Formula  Symmetry  Case  Method  Volume [Å³ per atom]
trigonal ZrSn4S8Se2  P3m1, trigonal  +1.5% biaxial strain in the (0001) plane  PBE+D3(BJ)  23